Calculated properties

Crystal, System, Theory, Remark, Result
α-cristobalite SiO2(101) surface with 4.9 single silanol groups per nm², "band of the torsion of OH bonded to Hf (mixed with the bend of OH bonded to Hf and Si; one mode per cell) at the reacting site after the step O-HfCl2(OH)* + H2O → O-HfCl(OH)2* + HCl (earlier: HfCl4 binds at O-H and loses Cl as HCl, then H2O replaces the grafted group's Cl with OH, releasing HCl), 1.6 nm² per periodic cell", r2SCAN+rVV10, "such values missed their lab check in r2SCAN+rVV10; the product may have lower forms; less sure, as it couples to atoms that were held", harm. freq. 465 cm^-1
amorphous ternary oxide containing indium and gallium in a mole ratio of 1 to 2, "In atom (with a share of the trapped electrons; neighbours O at 2.15, 2.23, 2.25 and 2.31 Å; nearest metal Ga at 2.74 Å; 1.59 Å from the defect) at an O vacancy (charge 0; the missing O was bonded to 1 In and 2 Ga; nearest metals In at 1.6 Å, Ga at 1.7 Å, Ga at 2.4 Å, Ga at 3.2 Å and Ga at 3.7 Å)", HSE06 on r2SCAN geometries, "such values missed their lab check, which had only other elements; a learned potential made the glass", nuclear quadrupole interaction constant C_Q(¹¹⁵In) 248 MHz; electric field gradient asymmetry parameter 0.44
bare cubic zinc-blende ZnS(110), "etch step SF4(g) → F (on 1 Zn) + SF3 (on 1 S and 1 Zn) (SF4 breaking its S-F bond), 1.22 nm² slab cell", HSE06-D3(BJ)//r2SCAN+rVV10, not checked against measurements, adsorption energy before reaction (negative if bound) -0.60 eV; product energy with respect to the separated reactants 0.02 eV
amorphous In-Ga-Zn-O (In:Ga:Zn = 4:2:3), "O atom (neighbours Zn at 1.93 Å (which has 5 O), In at 2.06 Å (6 O), In at 2.07 Å (5 O)), defect-free quenched configuration #5, spectral broadening 1 eV, measured ZnO peak used as the energy calibration standard", r2SCAN with half a core hole, such values missed their lab check; a learned potential made the glass, O K-edge onset energy (σ = 0.25 Mb) 531.48 eV; normalized first moment of the O K-edge XAS spectrum over 528–548 eV 538.66 eV; O K-edge NEXAFS peak position (1st of 3) 533.0 eV; O K-edge absorption peak energy (2nd of 3 peaks) 535.9 eV; energy of the 3rd of 3 peaks in the O K-edge XAS spectrum 538.1 eV
glassy In2O3, "O atom (of a hydroxyl; neighbours In at 2.34 Å (which has 6 O), In at 2.37 Å (6 O), In at 2.38 Å (5 O), In at 2.48 Å (6 O); H at 0.983 Å; 0.98 Å from the defect) at interstitial H (charge -1; as a hydroxyl; nearest metals In at 2.4 Å, In at 2.6 Å, In at 2.6 Å, In at 2.9 Å and In at 2.9 Å)", r2SCAN ΔSCF, "a learned potential made the glass; it may ionize in a larger cell; metals trap two of the electrons, and in HSE06 such forms are almost never as stable as charge +1; includes a lasting rearrangement of the glass; without the cell's charged background, about 0.2 eV higher per unit of positive charge", ΔE_B(O 1s) with respect to the pristine-film O average 1.11 eV
amorphous In-Ga-Zn-O (In:Ga:Zn = 3:2:1), "O atom (neighbours Ga at 1.87 Å (which has 4 O), Ga at 1.93 Å (4 O), In at 2.13 Å (6 O); 1.46 Å from the defect) at an O vacancy (charge +2; the missing O was bonded to 1 In and 2 Ga; nearest metals Ga at 1.7 Å, In at 2.4 Å, Ga at 2.9 Å, Ga at 3.0 Å and In at 3.4 Å), broadened by 1 eV, energy scale aligned to the experimental peak of ZnO", r2SCAN with a full core hole, not checked against measurements; a learned potential made the glass; includes a lasting rearrangement of the glass, O K-edge absorption cross section at the 1st of 2 peaks 1.41 Mb; O K-edge XAS intensity at the top of peak 2 of 2 (as a cross section) 0.84 Mb
h-boron nitride, "(Si_B + C_B) complex, at the measured lattice, charge +1, spin 1/2, about C1 symmetry, nucleus: C with 3 N at 1.34 to 1.38 Å, part of the defect, 2.66 Å from the atom with the most spin", DD-PBE0 on HSE06 geometries, -, isotropic HFCC for ¹³C 2.33 MHz; axial component b of the carbon-13 hyperfine tensor (A∥ = a + 2b) 3.55 MHz; integrated spin magnetization in the atom's Voronoi volume 0.031 electrons
"aqueous conversion of [Cd(C2O4)2(H2O)2]²⁻ (distorted octahedral, singlet, ligand bound by 4 carboxyl O) to [Cd(C2O4)2(H2O)]²⁻ (trigonal bipyramidal, singlet, ligand bound by 4 carboxyl O)", "balanced by liquid water; ligand, in any protonation state: oxalate", r2SCAN-D4/SMD//B3LYP-D4 with no outer waters, not checked against measurements, standard Gibbs energy change at 25 °C 1.3 kJ/mol